{"compound": "In2MgSSeTe2", "space_group": "P1, #1", "system": "ordered P1 structure with 50% unlike-atom pairs", "method": "DFT-HSE06", "energy relative to the P1 ordering with 67% unlike pairs [meV per atom]": 16.10}
{"compound": "Ge3Nb5", "space_group": "I4/mcm, #140", "method": "HSE12s", "near-Fermi-level density of states (DOS, window half-width ≈ 0.4 eV) [states/eV per atom]": 0.355}
{"compound": "ordered FeS0.25Te0.75", "space_group": "P4mm, #99", "system": "+1.5% (001) biaxial strain", "method": "r2SCAN+rVV10", "near-Fermi-level density of states (DOS, window half-width ≈ 0.2 eV) [states/eV per atom]": 0.751, "spin polarisation near the Fermi level [%]": -23.15, "largest on-site spin moment [μ_B]": 3.042}
{"compound": "Al6MoO12", "space_group": "R-3, #148", "method": "DFT-PBEsol", "V/N [Å³ per atom]": 9.1}
{"compound": "Al7InN2P6", "space_group": "Pmm2, #25", "system": "under uniaxial strain of +2.4% in the [010] direction, other dimensions fixed", "method": "r2SCAN-L", "energy relative to the unstrained structure [meV per atom]": 5.875, "uniaxial tensile stress (negative in compression) [GPa]": 4.468}
{"compound": "wurtzite-stannite Cu2Se4SiZn", "method": "rVV10", "E_onset (α = 10 μm⁻¹) [eV]": 1.915, "R at 589 nm [%]": 32.84, "real part of the complex refractive index at 589 nm": 3.565, "imaginary part of the refractive index at 589 nm": 0.626, "real part of the complex refractive index at 193 nm": 1.959, "imaginary part of the refractive index at 193 nm": 2.002}
{"compound": "Mg3STe2", "space_group": "Imm2, #44", "method": "GW (G₀W₀@r2SCAN)", "computed smallest direct gap [eV]": 3.723}
{"compound": "Hf4O11Sr4", "space_group": "Amm2, #38", "method": "DFT-r2SCAN", "theoretical density [g/cm^3]": 7.584, "mean nearest-neighbor separation [Å]": 2.176, "lattice parameter a [Å]": 8.255, "b-axis length [Å]": 8.090, "c lattice constant [Å]": 8.133, "average distance from the Hf site to its first coordination shell [Å]": 2.065}
{"compound": "Ir3MoPt4", "space_group": "I4/mmm, #139", "method": "PET-OMat-S (machine-learned potential)", "incompressibility [GPa]": 279}
{"compound": "3R-S2W", "method": "revTPSS", "remark": "doubtful: it includes the strain energy of another functional's geometry", "ΔE relative to 2H [meV per atom]": 1.34}
{"compound": "GeHgLi2S2Se2", "space_group": "Fmm2, #42", "system": "+2% (001) biaxial strain", "method": "DFT-r2SCAN", "remark": "doubtful", "harmonic average of the effective mass of holes over crystal directions [mₑ]": 0.608}
{"compound": "AsAu5Ni", "space_group": "P4/mmm, #123", "method": "HSE12s", "computed E_gap [eV]": 0.00}
{"compound": "CSe2", "space_group": "P4_2/mnm, #136", "method": "PET-OMat-S+D3(BJ) (machine-learned potential)", "V/N [Å³ per atom]": 30.0}
{"compound": "ClF6K", "space_group": "R-3m, #166", "method": "SCAN", "remark": "doubtful", "effective mass of electrons [mₑ]": 1.99}
{"compound": "Bi2CaLi2Na2", "space_group": "R-3m, #166", "method": "vdW-DF-C09", "E_form [eV per atom]": -0.63}
{"compound": "In5Ni2", "space_group": "C2/m, #12", "method": "DFT-PBEsol", "theoretical density [g/cm^3]": 8.202, "mean nearest-neighbor separation [Å]": 2.749, "lattice parameter a [Å]": 5.593, "b-axis length [Å]": 3.153, "c lattice constant [Å]": 16.08, "angle between the a and c axes of the conventional cell [deg]": 99.02}
{"compound": "FeNiPd2", "space_group": "I4/mmm, #139", "method": "TM", "near-Fermi-level density of states (DOS, window half-width ≈ 0.2 eV) [states/eV per atom]": 0.917, "mean Fermi velocity ⟨v_F⟩ [10⁵ m/s]": 2.709, "spin polarisation near the Fermi level [%]": -66.38, "largest on-site spin moment [μ_B]": 3.133}
{"compound": "A15 Cr3Ge", "system": "+0.5% [111] uniaxial strain", "method": "mBEEF", "V/N [Å³ per atom]": 11.4}
{"compound": "Sc3Sn", "space_group": "Pm-3m, #221", "method": "PET-OMat-S (machine-learned potential)", "V/N [Å³ per atom]": 23.0}
{"compound": "C15b Laves phase Cu4MgSn", "system": "-2.25% [001] uniaxial strain", "method": "MACE-MPA-0 (machine-learned potential)", "energy relative to the unstrained structure [meV per atom]": 1.969, "uniaxial tensile stress (negative in compression) [GPa]": -1.899}
{"compound": "In4Ga3P6Sb", "space_group": "R3m", "method": "DFT-PBEsol", "arithmetic mean of the Voigt and Reuss shear moduli [GPa]": 34.45, "modulus of elasticity (Hill average) [GPa]": 88.24, "elastic constant C11 [GPa]": 117.1, "elastic constant C12 [GPa]": 45.25, "elastic constant C13 [GPa]": 36.67, "elastic constant C33 [GPa]": 132.4}
{"compound": "Hf4MoSi3", "space_group": "I4/mcm, #140", "system": "+1.6% (110) biaxial strain", "method": "DFT-r2SCAN", "remark": "doubtful", "energy relative to the unstrained structure [meV per atom]": 9.552}
{"compound": "BaCo4InO7", "space_group": "F-43m", "method": "MACE-MPA-0 (machine-learned potential)", "V/N [Å³ per atom]": 13.8}
{"compound": "Ag4SF2", "space_group": "I4/mmm", "method": "HLE17", "harmonic average of the effective mass of holes over crystal directions [mₑ]": 1.119}